compound  method  remark  reaction enthalpy at 298 K [kJ/mol]  Gibbs energy of reaction at 100 °C and 1 bar [kJ/mol]  Gibbs energy of reaction at 200 °C and 1 bar [kJ/mol]  Gibbs energy of reaction at 300 °C and 1 bar [kJ/mol]  Gibbs energy of reaction at 400 °C and 1 bar [kJ/mol]
the gas-phase insertion NbF5 + SiH2 → Nb(SiH2F)F4  ωB97M-V//ωB97X-D3(BJ)  this method missed its lab check on transition metals' reaction enthalpies  -186.2  -134.1  -119.7  -105.4  -91.2
the gas-phase protolysis MoO2Br2 + CH3OH → MoO2(CH3O)Br + HBr  ωB97M-V//ωB97X-D3(BJ)  this method missed its lab check on transition metals' reaction enthalpies  5.7  7.1  7.9  8.6  9.2